Computed values

formula; symmetry; method; remark; result; lab value
orthorhombic copper metagermanate; Pmma, #51; DFT-HSE06; -; "high-frequency dielectric constant 3.49; RI 1.87; refractive index anisotropy (Δn) 0.148; sub-gap reflectivity R 0.092; electronic dipole polarizability 6.33 Å³ per formula unit"; electronic permittivity = 3.5 (along x)
BaBPO₅ (barium borophosphate); P3₂21, #154; DFT-r2SCAN; -; "high-frequency dielectric constant 2.76; vibrational part of the static dielectric constant 5.05; RI 1.66; refractive index anisotropy (Δn) 0.029; sub-gap reflectivity R 0.062; electronic dipole polarizability 9.09 Å³ per formula unit"; -
perovskite GdTiO₃; -; DFT-HSE06; -; "high-frequency dielectric constant 4.96; RI 2.23; refractive index anisotropy (Δn) 0.059; sub-gap reflectivity R 0.145; electronic dipole polarizability 8.05 Å³ per formula unit"; -
BaMn2O3; Immm; DFT-HSE06; -; "high-frequency dielectric constant 4.27; RI 2.07; refractive index anisotropy (Δn) 0.017; sub-gap reflectivity R 0.121; electronic dipole polarizability 10.6 Å³ per formula unit"; -
barylite-1O (BaBe₂Si₂O₇); -; DFT-HSE06; -; "high-frequency dielectric constant 2.84; RI 1.69; refractive index anisotropy (Δn) 0.011; sub-gap reflectivity R 0.065; electronic dipole polarizability 12.2 Å³ per formula unit"; "BaBe2Si2O7 (barylite): size of the birefringence = 0.013 (single crystal); BaBe2Si2O7 (barylite, orthorhombic): refractive index = 1.7 (at 589 nm, single value)"
Na5Al3F14; P4/mnc; DFT-r2SCAN; has imaginary modes; "high-frequency dielectric constant 1.86; RI 1.36; refractive index anisotropy (Δn) 0.007; sub-gap reflectivity R 0.024; electronic dipole polarizability 13.3 Å³ per formula unit; highest polar LO phonon frequency 731 1/cm"; refractive index = 1.33 (chiolite), size of the birefringence = 0.007 (chiolite, single crystal, at 589 nm)
Ba₃V₂Se₈; R3̄m, #166; r2SCAN and r2SCAN+rVV10; has imaginary modes; "high-frequency dielectric constant 7.81; RI 2.80; refractive index anisotropy (Δn) 0.247; sub-gap reflectivity R 0.224; electronic dipole polarizability 63.1 Å³ per formula unit; highest polar LO phonon frequency 427 1/cm"; -
NiHfTeO6; P-31c; r2SCAN+U and HSE06; -; "high-frequency dielectric constant 3.99; vibrational part of the static dielectric constant 8.81; RI 2.00; refractive index anisotropy (Δn) 0.189; sub-gap reflectivity R 0.111; electronic dipole polarizability 12.5 Å³ per formula unit"; -
InAl2N3; Cc; DFT-HSE06; -; "high-frequency dielectric constant 4.93; RI 2.22; refractive index anisotropy (Δn) 0.024; sub-gap reflectivity R 0.144; electronic dipole polarizability 9.67 Å³ per formula unit"; -
GaAl₂As₃; Cc, #9; DFT-HSE06; -; "high-frequency dielectric constant 8.92; RI 2.99; refractive index anisotropy (Δn) 0.006; sub-gap reflectivity R 0.248; electronic dipole polarizability 23.7 Å³ per formula unit"; -
Ag2SnGeS4; Pmn21; DFT-r2SCAN; -; "high-frequency dielectric constant 7.93; vibrational part of the static dielectric constant 7.48; RI 2.82; refractive index anisotropy (Δn) 0.683; sub-gap reflectivity R 0.227; electronic dipole polarizability 31.2 Å³ per formula unit"; -
Lu3IrO7; P21/m; r2SCAN and HSE06; has imaginary modes; "high-frequency dielectric constant 5.20; RI 2.28; refractive index anisotropy (Δn) 0.146; sub-gap reflectivity R 0.152; electronic dipole polarizability 18.7 Å³ per formula unit; highest polar LO phonon frequency 788 1/cm"; -
α-trizinc diphosphate; C2/c, #15; DFT-r2SCAN; -; "high-frequency dielectric constant 2.72; vibrational part of the static dielectric constant 3.73; RI 1.65; refractive index anisotropy (Δn) 0.022; sub-gap reflectivity R 0.060; electronic dipole polarizability 14.5 Å³ per formula unit"; -
Sr₆YSc(BO₃)₆; R3̄, #148; DFT-HSE06; -; "high-frequency dielectric constant 2.97; RI 1.72; refractive index anisotropy (Δn) 0.028; sub-gap reflectivity R 0.070; electronic dipole polarizability 38.0 Å³ per formula unit"; -
CsICl₂ (cesium dichloroiodate); R3̄m, #166; DFT-HSE06; -; "high-frequency dielectric constant 3.32; RI 1.82; refractive index anisotropy (Δn) 0.482; sub-gap reflectivity R 0.085; electronic dipole polarizability 14.3 Å³ per formula unit"; refractive index = 1.637 (at 589 nm, in the basal plane)
Ca₂Co₂B₂P₄O₁₆(OH)₂·4H₂O; P1̄, #2; r2SCAN+U and HSE06; has imaginary modes; "high-frequency dielectric constant 2.55; RI 1.60; refractive index anisotropy (Δn) 0.029; sub-gap reflectivity R 0.053; electronic dipole polarizability 33.4 Å³ per formula unit; highest polar LO phonon frequency 3728 1/cm"; -